Computed values

With DFT-r2SCAN, we obtain for F bound to the C vacancy in ZrC (Fm-3m, no. 225) (F next to 6 Zr) (remark: not checked against measurements) an interstitial F–vacancy binding energy without zero-point correction (positive = attractive) of 4.25 eV and an interstitial F–vacancy binding energy including zero-point energy (positive = attractive) of 4.26 eV.